With r²SCAN, we obtain for a defect pair of a B substitutional on C and an interstitial O atom in 4H-SiC (4H polytype, charge +1, Cs symmetry, local vibrational mode: the 3rd highest of 4, mainly a stretch of Si-O, in a phonon gap) (remark: its lab check passed, but had no case like this) a harmonic ¹⁶O → ¹⁸O isotope shift for the defect O atom of -5.3 cm-1, a change in harmonic wavenumber when the defect's boron-11 atom is replaced by boron-10 of 0.7 cm-1 and an isotope shift of the harmonic wavenumber (¹³C in place of ¹²C at a nearby C) of -8.8 cm-1.

With r²SCAN, we obtain for interstitial O in alpha-Al2O3 (space group R-3c) (charge 0, C2 symmetry, local vibrational mode: the only one, mainly a stretch of O-O) (remark: its lab check passed, but had no case like this) a harmonic ¹⁶O → ¹⁸O isotope shift for the defect O atom of -27.3 cm-1 and a harmonic ¹⁶O → ¹⁸O isotope shift for an O atom 1.46 Å from the defect O atom of -27.4 cm-1.

Calculations on Si on Hf's site next to Ta on Hf's site in monoclinic HfO2 (space group P21/c) (charge +1, C1 symmetry, local vibrational mode: the highest of 2, mainly a stretch of O-Si) with r²SCAN (remark: its lab check passed, but had no case like this) yield a change in harmonic wavenumber when the defect's silicon-28 atom is replaced by silicon-30 of -5.6 cm-1 and a ¹⁶O → ¹⁸O isotope shift of the harmonic frequency for an O atom 1.64 Å from the defect Si atom of -38.5 cm-1.

Calculations on a defect pair of substitutional S and an interstitial N atom in Si (charge +1, Cs symmetry, local vibrational mode: the 2nd highest of 3) with r²SCAN yield a ν_harm(¹⁵N) − ν_harm(¹⁴N) for isotopic substitution of the defect N of -13.8 cm-1 and an isotopic shift Δν in the harmonic approximation (³⁰Si relative to ²⁸Si at a site 1.73 Å from the N of the defect) of -6.6 cm-1.

With r²SCAN, we obtain for a defect pair of a vacancy on the Si sublattice and an interstitial H atom in quartz (SiO2) (space group P3221) (charge +1, C1 symmetry, local vibrational mode: the highest of 3 found about its light atoms, mainly a stretch of O-H) (remark: further local modes may be missing; may depend on the cell's size and k-points) a harmonic frequency shift on replacing the defect's hydrogen with deuterium of -1034.1 cm-1, a harmonic isotopic frequency ratio ω_H/ωD (D substituted for the H atom of the defect) of 1.373 and a ¹⁶O → ¹⁸O isotope shift of the harmonic frequency for an O atom 0.96 Å from the defect H atom of -12.5 cm-1.

Calculations on Ge on Ga's site next to interstitial N in wurtzite GaN (space group P63mc) (charge 0, Cs symmetry, local vibrational mode: the highest of 5, mainly a stretch of N-N) with r²SCAN yield a ν_harm(¹⁵N) − ν_harm(¹⁴N) for isotopic substitution of the defect N of -15.5 cm-1 and a ¹⁴N → ¹⁵N isotope shift of the harmonic frequency for an N atom 1.43 Å from the defect N atom of -20.7 cm-1.

Calculations on a defect pair of a B substitutional on Si and a Hf substitutional on Si in β-Si3N4 (space group P63/m) (charge 0, C1 but nearly Cs symmetry, local vibrational mode: the highest of 3, mostly of atoms other than the defect's B, in a phonon gap) with r²SCAN (remark: its lab check passed, but had no case like this) yield an isotopic shift in harmonic frequency on replacing ¹⁴N with ¹⁵N at a site 1.70 Å from the defect's B of -15.5 cm-1.

With r²SCAN, we obtain for a C substitutional on O in beta-Ga2O3 (charge -2, at a 4-fold site of O, Cs symmetry, local vibrational mode: the only one, mainly a stretch of Ga-C) (remark: its lab check passed, but had no case like this) a harmonic vibrational frequency shift on substituting ¹³C for the defect's ¹²C of -31.8 cm-1.